Simulation summary

IrAl₃ in Pnma, In incorporated on the Al sublattice (site 1 of 2), on 1 of 24 sublattice sites / r2SCAN meta-GGA (remark: doubtful) / substitution energy E_sub: 1.60 eV
AlVO₄ in C2/m, Sn incorporated on the vanadium sublattice, on 1 of 6 sublattice sites / TASK / net μ_spin per cell: 1 μB / maximum atom-resolved spin moment: 0.649 μB
CuGeAsSe in R3m, neutral Se interstitial, 28-atom cell, from the pure elements / HSE06 hybrid DFT (remark: doubtful: it includes the strain energy of another functional's geometry) / formation enthalpy: 2.69 eV
Au₃SnBi₃, (101̄1)-cut slab, ~14 Å thick, indexed on the ordered crystal's axes / HSEsol / calculated E_g: 0.00 eV
SrInSn4 in Immm, (010) surface, 7.0 Å film / DFT (PBEsol) / mean nearest-neighbour distance: 3.036 Å / film thickness (nucleus to nucleus): 6.372 Å / shortest interatomic distance: 2.944 Å
ScGaAl₂N₄ in Cmmm, Si incorporated on the Ga sublattice, on 1 of 4 sublattice sites / HSE06 hybrid DFT (remark: doubtful) / calculated largest energy gap near the Fermi level: 2.712 eV / net μ_spin per cell: 0.250 μB / maximum atom-resolved spin moment: 0.094 μB
Sr₂FeNiO₆ in Fm3̄m, Mn incorporated on the Fe sublattice, on 1 of 4 sublattice sites / DFT (PBEsol) / average DOS within approximately ±0.4 eV of the Fermi level: 0.598 states/eV per atom / maximum atom-resolved spin moment: 2.484 μB
MgTi in P4/nmm / r²SCAN+rVV10 / atomic volume: 19.3 Å³/atom